Simulation summary

r2SCAN+rVV10 with HSE06 band edges gives interstitial K in rhombohedral Bi2Te3 (R-3m) (with the pure elements as reservoirs) (remark: a lower state may be missing; not converged with the cell's size; not checked against measurements) a formation energy (EF = Eg/2) of -0.85 eV and a stable charge state q at midgap EF of 1 e. RPBE//r2SCAN+rVV10 predicts that the etch step (*O)3Si(OH) + HCl(g) → (*O)3SiCl + H2O(g) (HCl replacing OH) on a-SiO2 with 2.1 OSiMe3/nm² and 2.1 OH/nm² (at the Si that starts bonded to O at 1.60, O at 1.61, O at 1.62 and O at 1.65 Å, whose 1.62 Å bond breaks, 1.45 nm² cell) (remark: r2SCAN+rVV10 missed its lab check on barriers; one patch of a glass that a learned potential made; one site of one small amorphous model) has an activation energy from the adsorbed state of 1.53 eV, a TS energy relative to isolated reactants of 1.73 eV, an activation energy of the reverse reaction starting from the adsorbed products of 0.27 eV and an effective barrier (largest energy rise from an earlier to a later state along the pathway, including desorption) of 1.73 eV. r2SCAN meta-GGA predicts that an O atom (bonded to 2 In and 1 Ga; 3.18 Å from the defect) at interstitial H (charge +1; as a hydroxyl; nearest metals In at 2.4 Å, In at 2.6 Å, Ga at 2.8 Å, In at 2.8 Å and In at 3.0 Å) in In-Ga-O in the amorphous phase (In:Ga at. ratio 3:1) (remark: such values missed their lab check; a learned potential made the glass; includes a lasting rearrangement of the glass) has a ¹⁷O C_Q of 4.15 MHz and a quadrupolar asymmetry of 0.40. a mean-field microkinetic model on r2SCAN+rVV10//rev-vdW-DF2 (worse than guessing on published processes) predicts that Rh thermal ALD process CpRh(CO)2/HCOOH on Rh(100) (doses: 10 Pa for 2 s then 100 Pa for 10 s, with 5 s purges) (remark: this model missed its lab check; the precursor already loosens a ligand as it lands; the model has no sink for the precursor's carbon, so any that stays limits growth; saturation is unsure, as dense layers rebuild the surface; no growth of Rh, with solid C favoured; that may be false, as this functional puts deposition too far uphill) has a net areal density of Rh atoms added per cycle at 100 °C of 0.11 atoms/nm². HSE06 on r2SCAN geometries predicts that an O atom (bonded to 1 Ga and 3 Zn; 3.15 Å from the defect) at an O vacancy holding one H (charge -1; as H on metal; the missing O was bonded to 1 Ga and 2 Zn; nearest metals Zn at 1.3 Å, Zn at 2.0 Å, Ga at 2.7 Å, Ga at 3.2 Å and Ga at 3.4 Å) in Ga-Zn-O in the amorphous phase (Ga:Zn at. ratio 1:2) (remark: such values missed their lab check; a learned potential made the glass; metals trap two of the electrons, and in HSE06 such forms are almost never as stable as charge +1) has a ¹⁷O C_Q of -3.97 MHz. r2SCAN meta-GGA gives Ta migration by the vacancy mechanism in ZrB2 (P6/mmm) (on Zr's site, paired with a vacancy of Zr) (remark: not checked against measurements; activation energies built on it missed their lab check) an activation energy for migration within the (001) plane of 6.94 eV, an upper bound on the migration barrier for three-dimensional diffusion of 8.38 eV and a highest transition-state energy among the impurity hops, referenced to the ground-state impurity–vacancy complex of 6.94 eV. r2SCAN meta-GGA gives an O atom (bonded to 4 Zn; 3.51 Å from the defect) at an O vacancy holding one H (charge +1; as H on metal; the missing O was bonded to 1 In and 3 Zn; nearest metals In at 2.0 Å, Zn at 2.1 Å, Zn at 2.3 Å, Zn at 3.1 Å and Zn at 3.2 Å) in In-Zn-O in the amorphous phase (In:Zn at. ratio 1:5) (remark: not checked against measurements; a learned potential made the glass; without the cell's charged background, about 0.2 eV higher per unit of positive charge; with the core hole its sign may differ) an initial-state O 1s core-level binding energy shift relative to the O average in the defect-free film of 0.23 eV and an initial-state contribution to the O 1s binding energy shift, referenced to the same atom with no defect present of 0.15 eV. r2SCAN+rVV10 predicts that the reaction O-H* + O-Ti(OtBu)3* → (O)2Ti(OtBu)2* + tBuOH (later ligand exchange; following O-H* + Ti(OtBu)4 → O-Ti(OtBu)3* + tBuOH; the grafted Ti is bonded to one O and one OH of the surface) on hydroxylated anatase TiO2(001) (4.7 terminal OH nm⁻²) (1.28 nm² cell) has a d(H–O) at the TS (bond formed) of 1.20 angstrom, a R(O-H) in the transition-state geometry, bond broken of 1.21 angstrom, a R(Ti-O) in the transition-state geometry, bond broken of 1.98 angstrom and a lower bound on the TS imaginary frequency of 482 cm⁻¹.